rev-vdW-DF2 run on Cl-precovered Mo(321) (7.2 Cl per nm²) with adsorbed Si2H6, periodic surface cell of 1.11 square nanometres (remark: the layer rearranges into a higher form than its reference, and a lower one may exist; an adsorbed state may be short-lived; it may split as it lands) finished: minimum adsorbate–surface Si–Mo distance = 2.54 angstrom, minimum adsorbate–surface H–Mo distance = 1.83 angstrom, maximum Si-H bond length within the adsorbate = 1.73 angstrom, intra-adsorbate Si–Si bond length = 2.43 angstrom
rev-vdW-DF2 run on ring fragment cyclo[CH(SiI2)CHCHCHCH] adsorbed on the Si-terminated Mo5Si3(110) facet (remark: some starts fell apart, so it may be short-lived) finished: minimum adsorbate–surface Si–Mo distance = 2.49 angstrom, shortest Si_ads–Si_surf distance = 2.85 angstrom, minimum adsorbate–surface I–Mo distance = 2.92 angstrom, minimum adsorbate–surface C–Si distance = 1.93 angstrom, maximum I-Si bond length within the adsorbate = 2.65 angstrom, Si-C bond length of the adsorbed species = 1.95 angstrom